Simulation summary

ordered Mg0.5Cd0.5Te (Amm2), +3% uniaxial strain along [010], other dimensions held / revM11 / onset energy of strong light absorption (abs. coeff. 10/μm) 6.396 eV / reflectance R at λ = 589 nm 10.67 % / refractive index at 589 nm 1.970 / optical extinction coefficient at a wavelength of 589 nm 0.000 / refractive index at 193 nm 2.636 / optical extinction coefficient at a wavelength of 193 nm 0.165
Sc4NiPt2Au (R-3m) / PET-OMat-S (machine-learned potential) / bulk modulus K 116 GPa
C7H7Cl2CuN7 (P-1) / DFT (r2SCAN) / magnetization M 0.04 μB/atom
Ruddlesden-Popper Sr2TiO4 (I4/mmm), +1.5% shear strain between [110] and [001] / SCAN / theoretical direct gap E_g,dir 2.606 eV
TiAl3Cu12 (Fmm2) / DFT (r2SCAN) / atomic volume 12.2 Å³/atom
TiNb3Co7Ni (R3m) / DFT-PBEsol / heat of formation -0.24 eV/atom
TiAg3 (I4/mmm) / hybrid DFT (HSE06) / magnetization M 0.34 μB/atom
Ti6Fe7 (R-3m) / MACE-MPA-0 (machine-learned potential) (remark: without LO-TO splitting) / highest phonon wavenumber at q = 0 (without LO–TO splitting) 316 cm-1
PtPdSb4 (P4/mmm) / DFT-PBEsol / atomic volume 23.3 Å³/atom
TiPdGe (P-6m2) / PBEsol+DMFT / long-time d-shell moment in the paramagnet (maximum over sites) 0.247 μB / largest instantaneous d-shell magnetic moment 1.657 μB / QP mass enhancement 1.237
ordered HfSe0.5Te0.25S1.25 (Cm) / SCAN+rVV10 (remark: doubtful) / hole conductivity effective mass (directional harmonic mean) 0.306 m_e
Pt4NiAl2Co3 (Amm2) / hybrid DFT (HSE06) (remark: doubtful: it includes the strain energy of another functional's geometry) / heat of formation -0.69 eV/atom
Ti2S2TeSe (Pmc21), on the lattice of Sn2S2TeSe / SCAN+rVV10 / theoretical direct gap E_g,dir 0.355 eV
HfRh4Ag2Si (P4/mmm) / r2SCAN+SOC (remark: doubtful: it includes the strain energy of another functional's geometry) / heat of formation -0.41 eV/atom
C2H7N3O2 (P-1), at 3 GPa / PET-OMAD-S+D3(BJ) (machine-learned potential) (remark: without LO-TO splitting) / highest phonon wavenumber at q = 0 (without LO–TO splitting) 3137 cm-1
YTi2BiO6 (I4mm) / PET-OMat-S (machine-learned potential) / modulus of rigidity (Hill average) 12.78 GPa / VRH Young's modulus 36.57 GPa / C11 127.9 GPa / C12 60.81 GPa / C13 80.05 GPa / C33 99.74 GPa
Sr4SeTe3 (Cmmm), +1.2% uniaxial strain along [100] / DSH / theoretical VBM–CBM gap 2.91 eV
NiPt5 (P4/mmm) / DFT-PBEsol (remark: doubtful) / magnetocrystalline anisotropy K per atom (K > 0 for an easy axis) -0.009 meV atom⁻¹ / K_MCA (> 0 for an easy axis) -0.107 MJ/m³
SrOsF6 (R-3m) / DFT (r2SCAN) / magnetization M 0.25 μB/atom
IAtCl2 (P-1), at 1 GPa / HSE06+D3 / first-shell I bond distance (max.) 2.535 Å / ΔV/V_0 -12.31 %
V2MoCrN4 (P-6m2) / PBEsol+DMFT / long-time d-shell moment in the paramagnet (maximum over sites) 0.317 μB / largest instantaneous d-shell magnetic moment 1.915 μB / QP mass enhancement 1.355
MgMn3SeSTe2 (Cm), on the lattice of MgCd3SeSTe2 / DFT (r2SCAN) / maximum site-projected spin moment 4.499 μB
Hg7Se5Te2 (R3m) / Stillinger-Weber (force field) / bulk modulus K 48 GPa
ordered ZnS0.5Se0.5 (Cm), Cm order with 61% unlike pairs / DFT (LDA) / theoretical VBM–CBM gap 1.52 eV
ordered AgAl0.5Ga0.5O2 (P2/m) / hybrid DFT (HSE06) / theoretical VBM–CBM gap 2.42 eV
Ti3Re8Al (P3m1), +3% biaxial strain in the (0001) plane / DFT (r2SCAN) / energy relative to the unstrained structure 34.49 meV atom⁻¹ / mean in-plane stress σ_∥ (positive = tensile) 11.33 GPa
ordered Cd0.25Zn0.75S0.75Se0.25 (R3m) / SevenNet-0 (machine-learned potential) (remark: without LO-TO splitting) / highest phonon wavenumber at q = 0 (without LO–TO splitting) 274 cm-1
PbAuF5 (P-1) / DFT-PBEsol / volumetric mass density 5.758 g cm⁻³ / average nearest-neighbor distance ⟨d_NN⟩ 2.043 Å / lattice parameter a 4.620 Å / b-axis length 5.433 Å / lattice constant c 6.200 Å / mean distance d_avg of the 6 nearest atoms from the Pb site 2.427 Å
YPo (R-3m) / AM05+U / DOS within ~0.4 eV of E_F 0.669 states/eV per atom
Ti3MoSe8 (P-3m1) / rev-vdW-DF2 / atomic volume 21.0 Å³/atom
V2CrB6 (P6/mmm) / DFT-PBEsol / magnetization M 0.09 μB/atom
Ca4BiTe2Br (P2) / DFT (r2SCAN) / heat of formation -1.74 eV/atom